DFT results

With PET-MAD-S 1.6 (machine-learned potential), we obtain for monoclinic Sr4PbSnS6 in No. 12 an enthalpy of formation of -1.8 eV per atom.